β-Si$_{3}$N$_{4}$(0001) functionalized with NH$_{2}$ at 6.0/nm² and NH at 6.0/nm², band of the antisymmetric C-H stretch of CH3 bonded to Si (2 modes per cell) at the reacting site after the step N-H* + SiMe2(NMe2)2 → N-SiMe(NMe2)2* + CH4, 1.5 nm² surface cell | r2SCAN+rVV10 (remark: such values missed their lab check in r2SCAN+rVV10; the product may have lower forms) | harmonic wavenumber (intensity-weighted mean) 3084 cm-1 | anharmonic wavenumber (Morse estimate) 2955 cm-1 | harmonic wavenumber with D in place of H 2278 cm-1
gaseous LuI2⁺, singlet, cation of: lutetium diiodide | ωB97X-D3(BJ) | harmonic wavenumber (mode 1 of 3 in ascending order) 42 cm-1 | harmonic wavenumber (mode 2 of 3 in ascending order) 217 cm-1 | harmonic wavenumber (mode 3 of 3 in ascending order) 248 cm-1
diamond cubic elemental silicon (Fd-3m, No. 227), substitutional Se adjacent to an interstitial O atom, charge +1, Cs symmetry, local vibrational mode: the highest of 2, an asymmetric Si-O-Si stretch | r²SCAN | harmonic wavenumber 1113 cm-1 | harmonic wavenumber (64-site cell, one k-point) 1126 cm-1 | harmonic wavenumber (¹⁸O in place of ¹⁶O at the defect's O) 1063 cm-1
hydroxylated m-HfO$_{2}$(-111) with 2.3 terminal and 2.3 bridging OH groups per nm², band of the skeletal bend at C bonded to C and three F (mixed with the skeletal bend at C bonded to C and two O; antisymmetric C-F stretch of CF bonded to C and two F; the 2nd highest in wavenumber of 4 such; one mode per cell) at the reacting site after the step OH* + CF3COOH → O2CCF3* + H2O, 1.3 nm² surface cell | r2SCAN+rVV10 (remark: such values missed their lab check in r2SCAN+rVV10; the product may have lower forms) | harmonic wavenumber 618 cm-1 | harmonic wavenumber with D in place of H 619 cm-1
α-quartz silicon dioxide (P3$_{2}$21, No. 154), native Si interstitial, charge +4, C1 symmetry, local vibrational mode: the only one found about its light atoms, mostly of atoms other than the defect's Si, in a phonon gap | r²SCAN (remark: its lab check passed, but had no case like this; further local modes may be missing) | harmonic wavenumber 935 cm-1
4H-carborundum (P6$_{3}$mc, No. 186), interstitial H atom adjacent to an interstitial O atom, 4H polytype, charge -1, Cs symmetry, local vibrational mode: the 2nd highest of 4 | HSE06 at r2SCAN's lattice (remark: the structure may be metastable in r2SCAN) | harmonic wavenumber 1461 cm-1
(0001)-oriented α-Al$_{2}$O$_{3}$ with a hydroxylated surface (15.3 bridging OH sites/nm²), gain peak (mostly the O-H stretch of hydrogen-bonded OH bonded to two Al; the lower in wavenumber of 2 such) in the infrared difference spectrum (after less before, reacting groups only, field normal to the surface, 20 cm-1 line width) of the step O-H* + Hf(OMe)4 → O-Hf(OMe)3* + MeOH, 1.4 nm² surface cell | r2SCAN+rVV10 (remark: such values missed their lab check in r2SCAN+rVV10; the product may have lower forms) | harmonic wavenumber 3289 cm-1
a-Si$_{2}$N$_{2}$O surface model with a mixed termination of NH$_{2}$ at 1.7/nm², OH at 3.4/nm² and NH at 3.4/nm², band of the symmetric N-H stretch of NH2 bonded to Si (2 modes per cell), 1.2 nm² surface cell | rev-vdW-DF2 (remark: such values missed their lab check in r2SCAN+rVV10; one small patch, and a learned potential made the glass) | harmonic wavenumber (intensity-weighted mean) 3406 cm-1
diamond-cubic germanium (Fd-3m, No. 227), substitutional Sb adjacent to an interstitial H atom, at the measured lattice, charge 0, C3v symmetry, local vibrational mode: the 2nd highest of 2, a bend or wag of H across its bond to Ge, 2-fold degenerate | RPBE (remark: the cell may be too small) | harmonic wavenumber (64-site cell, one k-point) 724 cm-1
InGaZnO4 (P2/m), N on O's site next to Si on Ga's site, Ga and Zn ordered in rows, charge 0, C1 symmetry, local vibrational mode: the 2nd highest of 4, mainly a stretch of O-Si | PBEsol at r2SCAN's lattice (remark: its lab check passed, but had no case like this) | harmonic wavenumber 805 cm-1